Simulation summary

Crystal; System; Functional; Remark; Baseline mean ICOHP per surviving O–Zn back bond, prior to modification, surface O that goes on to bond 1 added H [eV]; Bond-averaged ICOHP for intact back bonds from surface O with 1 added H to neighboring Zn, after modification [eV]
initially pristine wurtzite ZnO(101̄0) with HCl adsorbed at 1.5 nm⁻²; 1.34 nm² surface cell; r²SCAN+rVV10; from a provisional projection; -2.56; -1.73